Crystal & Space group & System & Theory & Average volume per atom [Å³ per atom] \\
\hline
Nb4Ni4SiGe3 & I4mm & +0.75% uniaxial strain along [110] & DFT-HSE06 & 14 \\